Calculated properties

Crystal	Space group	Method	Result
AsC2InZr4	P-6m2	r²SCAN	wavelength (dip in reflectance) 390 nm; reflectance (dip in reflectance) 40 %
Cd2AsCl2	P21/c	r2SCAN+rVV10	hole mass (at 2° from c) 0.29 m_e; hole mass (along b) 0.44 m_e; hole mass (at 2° from the normal to the bc plane) 18 m_e
P2Pd4SbSr	P4/mmm	r²SCAN	mean Bader charge (Sr) 1.41 e; mean Bader charge (Pd) -0.26 e; mean Bader charge (Sb) 0.48 e; mean Bader charge (P) -0.41 e
As2Pd8Te	C2/m	r²SCAN	plasma frequency 3.44 eV; rms Fermi velocity 4.29 ×10⁵ m/s; resistivity times mean free path 19.3 ×10⁻¹⁶ Ω m²; lowest plasma frequency 2.71 eV; highest plasma frequency 3.95 eV; resistivity times mean free path along best axis 14.1 ×10⁻¹⁶ Ω m²